Computed values

| Compound | Space group | System | Functional | Result |
|---|---|---|---|---|
| YMnC$_2$ | P6$_3$/mmc | (11$\bar{2}$0) surface plane, 6.7 Å thin film | r2SCAN | total magnetic moment per atom 0.64 μB/atom |
| Nb$_4$ZnC$_2$P | Amm2 | - | PBEsol | atomic volume 13.8 A^3/atom |
| CaNi4O8 | R-3m | Au substituting for Ni (site 1 of 2), 1 in 8 | LDA | average DOS within approximately ±0.4 eV of the Fermi level 0.504 states/eV per atom; DOS spin polarization near E$_F$ 31.55 %; total spin moment per cell 4.448 μB; largest on-site spin moment 1.189 μB |
| TiMnIrSn | F$\bar{4}$3m | - | LAK | theoretical widest gap in the density of states around E$_F$ 0.676 eV; theoretical electronic gap between occupied and empty levels 0.676 eV |
| calcium tungstate | C2/c | - | GW (G₀W₀@r2SCAN) | theoretical widest gap in the density of states around E$_F$ 6.314 eV; theoretical electronic gap between occupied and empty levels 6.314 eV |
| Hf3MoS4Te2Se2 | Cm | - | PBEsol | atomic volume 23.3 A^3/atom |
| magnesium acetylide | P4$_2$/mnm | Ag replacing Mg ($\mathrm{Ag_{Mg}}$), site fraction 1/16 | r2SCAN | total spin moment per cell 1 μB; largest on-site spin moment 0.374 μB |
| CaBiO$_3$ | P2$_1$/c | (010) surface plane, 6.0 Å thin film | HISS | E$_{vac}$ − E$_{VBM}$ 6.62 eV |